Simulation summary

Crystal; Symmetry; Case; Functional; Result
trigonal La2CN2O2; P-3m1, #164; -; DFT-PBEsol; bulk modulus K 107 GPa
CdAsSe3; R-3; -; r2SCAN+D3(BJ); lowest zone-center optical phonon frequency (negative if imaginary) 26.60 1/cm
TiTaGe; P4/nmm; -; DFT (r2SCAN); "unit-cell parameter a 3.634 Å; lattice parameter c 7.330 Å; mass density 10.34 g/cc; mean distance to the closest neighbouring atom 2.634 Å"
tetragonal NaCdPTe4; I-4, #82; -; DFT (r2SCAN); directionally averaged hole effective mass (harmonic mean) 1.018 m₀
Sc2GaN3; Immm; -1.2% biaxial strain in the (001) plane; DFT (r2SCAN); "E_strain 4.959 meV/atom; average in-plane stress (tensile positive) -5.954 GPa"
orthorhombic calcium thiosilicate (Ca2SiS4); Ama2, #40; -; DFT (r2SCAN); static dielectric constant ε0 12
orthorhombic Ca2SbPtN2; Pmmm, #47; -; DFT (r2SCAN); "mass density 6.445 g/cc; mean distance to the closest neighbouring atom 2.185 Å; unit-cell parameter a 3.732 Å; cell length b 4.326 Å; lattice parameter c 6.784 Å; Sb-site bond length averaged over the 2 nearest neighbours 2.163 Å"
trigonal FrKAg2Te2; P-3m1, #164; -; hybrid DFT (HSE06); computed energy band gap 1.2 eV